With HSE, we obtain for neutral antisite Sc on the In sublattice (Sc_In) in tetragonal ordered Sc0.75In0.25N (No. 139) (32-atom supercell) a calculated max. energy gap near EF of 1.528 eV and a calculated HOMO-LUMO gap of 1.528 eV. With GGA-PBE, we obtain for the (11-20) surface of HfZr (P-6m2) (9.5 Å film) a WF of 3.11 eV. Calculations on the (110) surface of B2 FeCo (Pm-3m) (5.9 Å film) with GGA-PBEsol yield a ⟨dNN⟩ of 2.398 Å, a separation of the film's two opposite outermost atomic planes of 4.009 Å and a shortest interatomic distance of 2.361 Å. Calculations on a (100)-oriented slab of ordered W0.5Mo0.5Si2 (approximately 9 Å in thickness, {110}-oriented with respect to the parent tetragonal axes) with vdW-DF-cx yield a WF of 4.46 eV. With GGA-PBEsol, we obtain for triclinic ZnIn3Al6 (No. 1) (remark: doubtful) a density of states N(E) averaged over approximately EF ± 0.4 eV of 0.402 states/eV per atom. Calculations on a N dopant on an O site (N_O) (site 3 of 6) in monoclinic MgZn2O3 (No. 8) (substituted fraction x = 1/18) with GGA-PBE yield a net magnetic moment of the simulation cell (spin only) of 0.999 μB and a highest spin magnetic moment among all atomic sites of 0.413 μB. With rev-vdW-DF2, we obtain for monoclinic PtPdSe4 (No. 14) a calculated HOMO-LUMO gap of 0.037 eV. Experimentally, La2O3 (P-3m1) has an electron affinity of 1.9 eV. Calculations on the (0001) surface of hexagonal La2O3 (P-3m1) (6.0 Å film) with GGA-PBE yield a CBM depth below vacuum of 1.66 eV. Calculations on a (010)-oriented orthorhombic CaMgF4 surface (No. 65) (thickness t = 3.6 Å) with PBE+D3 yield a CBM depth below vacuum of 3.17 eV. With GGA-PBEsol, we obtain for Ti2Ta2NbVC6 (Amm2) (remark: doubtful: it relaxed to a cell whose proportions differ from the given one's by over 8%) a density of states N(E) averaged over approximately EF ± 0.4 eV of 0.384 states/eV per atom. With PET-OMat-S (machine-learned potential), we obtain for a (11-20)-oriented trigonal ordered AlP0.5As0.5 surface (No. 156) (thickness t = 11.9 Å) a surface energy γ of 0.69 J/m2. Calculations on a nanosheet of tetradymite-type Sb2SeTe2 (1L nanosheet) with r²SCAN+D4 yield an E_vac − E_VBM of 5.01 eV.